compound	system	functional	remark	initial-state ΔBE(Si 2p) vs. defect-free crystal (single atom at r = 3.5 Å from defect center) [eV]	initial-state E_B(defective) − E_B(pristine) for Si 2p, averaged over 2 atoms 3.7 Å from the defect center [eV]	initial-state E_B(defective) − E_B(pristine) for Si 2p, averaged over 2 atoms 3.8 Å from the defect center [eV]	initial-state ΔBE(Si 2p) vs. defect-free crystal (single atom at r = 4.3 Å from defect center) [eV]
Si	N interstitial, charge -1	DFT (r2SCAN)	such values missed their lab check; one k-point can split like atoms by about 0.3 eV; the frozen core may make Si's shifts 10 to 20% too large	-0.48	-0.23	-0.23	-0.21